Computed values

With spin-polarized r2SCAN+rVV10 on geometries relaxed without spin, we obtain for a shorted SrRuO<sub>3</sub>(001)/BaTiO<sub>3</sub>(001)/SrRuO<sub>3</sub>(001) MFM stack (tetragonal P4mm ferroelectric, SrO electrode termination) (17 cation planes thick, ending in TiO2, cubic perovskite SrRuO3 strained to fit the film, abrupt single-domain model, with Hf in place of all the outermost cations at its top interface, at the top electrode) (remark: the same calculation in r2SCAN+rVV10 missed its lab check; includes any change in the interface's bonding) a change in the electron barrier on polarization switching (pointing away from the electrode minus toward it) of 0.62 eV.
Calculations on a shorted capacitor of wurtzite Al0.75Y0.25N (0001) between N-ended NbN(111) electrodes (8 cation planes thick, ordered alloy with zigzag chains of the rarer cation, rock-salt NbN strained to fit the film, abrupt single-domain model) with PBEsol with a finer k-mesh on r2SCAN+rVV10 geometries (remark: the same calculation in r2SCAN+rVV10 missed its lab check; the electrode is strained by up to 7.4%; an electrode reconstructed; includes any change in the interface's bonding) yield a change in the electron barrier on polarization switching (pointing away from the electrode minus toward it) of 0.29 eV.
Calculations on a wurtzite Al<sub>0.67</sub>Sc<sub>0.33</sub>N(0001) capacitor with short-circuited Pt(111) electrodes (8 cation planes thick, ordered alloy with zigzag chains of the rarer cation, fcc Pt strained to fit the film, abrupt single-domain model, with Si in place of all the outermost cations at its top interface, at the bottom electrode) with spin-polarized r2SCAN+rVV10 on geometries relaxed without spin (remark: the same calculation in r2SCAN+rVV10 missed its lab check; an electrode reconstructed; includes any change in the interface's bonding) yield a change in the electron barrier on polarization switching (pointing away from the electrode minus toward it) of -0.40 eV.
With LDA on r2SCAN+rVV10 geometries, we obtain for a short-circuited TiN(111)/Ga<sub>0.67</sub>Sc<sub>0.33</sub>N(0001)/TiN(111) capacitor with a wurtzite film and Ti-terminated electrodes (8 cation planes thick, ordered alloy with zigzag chains of the rarer cation, rock-salt TiN strained to fit the film, single domain) (remark: the same calculation in r2SCAN+rVV10 missed its lab check; an interface reacted; includes any change in the interface's bonding) a change in the electron barrier on polarization switching (pointing away from the electrode minus toward it) of 0.67 eV.